{"compound": "InAl4NP4", "space_group": "R3m", "method": "PET-OMat-S (machine-learned potential)", "remark": "without LO-TO splitting", "highest phonon wavenumber at q = 0 (without LO–TO splitting) [cm^-1]": 679}